aqueous-phase [Ca(C2H4NO2)(OH)(H2O)5] (capped trigonal prismatic, singlet, ligand bound by 1 carboxyl O; ligand, in any protonation state: glycinate) was studied in B3LYP-D4/C-PCM with no outer waters, where its bond length from Ca to the ligand's carboxyl O equals 2.394 Å, its bond length from Ca to hydroxide equals 2.302 Å, its shortest bond length from Ca to water equals 2.406 Å and its longest bond length from Ca to water equals 2.626 Å.